Simulation summary

α-cristobalite SiO$_{2}$(101) surface with 4.9 single silanol groups per nm², band of the rock of CH3 bonded to Si (mixed with the antisymmetric Si-C stretch of CH3 bonded to Si; motion of the slab's own bonds; the 3rd highest in wavenumber of 3 such; 2 modes per cell) at the reacting site before the step O-SiMe3* + ZrCp(NMe2)3 → O-Zr(C5H5)(NMe2)2* + SiMe3(NMe2) (earlier: SiMe3(NMe2) binds at O-H and loses NMe2 as HNMe2), cell covering 1.6 square nanometres by r2SCAN+rVV10 (remark: not checked against measurements; less sure, as it couples to atoms that were held) -> absolute IR intensity A per cell (E-field perpendicular to the surface) 1.8 km/mol
Al$_{2}$O$_{3}$ (amorphous), one triplet O2 molecule, guest in the most stable position of one cell, its centre 2.23 Å from the nearest atom of the empty glass, nearest guest–host pair O–O at 2.41 Å by PBE0-D3(BJ) on r2SCAN+rVV10 geometries (remark: not checked against measurements; a learned potential made the glass; the search can miss sites where the gas takes an electron or reacts) -> gas insertion energy E$_{ins}$ (w.r.t. the free gas, negative for binding) 0.73 eV